{"compound": "triclinic Sc2TeSe3", "space_group": "P1, #1", "method": "r2SCAN", "remark": "doubtful: the gap is so narrow that the bands may be inverted", "hole mass (harmonic mean over directions) [m_e]": 0.393}
{"compound": "rhombohedral InCdAsS", "space_group": "R3m, #160", "method": "r2SCAN", "hole mass (harmonic mean over directions) [m_e]": 0.119, "shear modulus (Hill average) [GPa]": 23.51, "Young's modulus (Hill average) [GPa]": 62.19, "elastic constant C11 [GPa]": 96.89, "elastic constant C12 [GPa]": 42.06}
{"compound": "trigonal ZnMgSe2", "space_group": "P3m1, #156", "method": "PBEsol", "hole mass (harmonic mean over directions) [m_e]": 0.343, "shear modulus (Hill average) [GPa]": 18.98, "Young's modulus (Hill average) [GPa]": 51.09, "elastic constant C11 [GPa]": 82.30, "elastic constant C12 [GPa]": 43.75}
{"compound": "monoclinic Ta2YLaO8", "space_group": "P2, #3", "method": "MGGAC", "hole mass (harmonic mean over directions) [m_e]": 2.157}
{"compound": "trigonal Cd2SrH6", "space_group": "P-31m, #162", "method": "r2SCAN", "hole mass (harmonic mean over directions) [m_e]": 0.487, "highest zone-centre vibration of the computed cell [cm⁻¹]": 1299}
{"compound": "monoclinic Zn2CdMgTeS3", "space_group": "Cm, #8", "method": "PBEsol", "hole mass (harmonic mean over directions) [m_e]": 0.296, "shear modulus (Hill average) [GPa]": 21.80, "Young's modulus (Hill average) [GPa]": 58.27, "highest zone-centre vibration of the computed cell [cm⁻¹]": 315.0, "energy of mixing from MgCdZn2S4 and MgCdZn2Te4 in the Cm structure [meV/atom]": 32.44, "Poisson's ratio (Hill average)": 0.336}
{"compound": "monoclinic ZnLi2Br3Cl", "space_group": "Cm, #8", "method": "SG4", "remark": "doubtful", "hole mass (harmonic mean over directions) [m_e]": 1.778}
{"compound": "triclinic AlGaHgTeS2Se", "space_group": "P1, #1", "method": "r2SCAN", "hole mass (harmonic mean over directions) [m_e]": 0.402, "highest zone-centre vibration of the computed cell [cm⁻¹]": 436.6, "energy of mixing from HgGaAlS3Se and HgGaAlTe3Se in the P1 structure [meV/atom]": 11.94}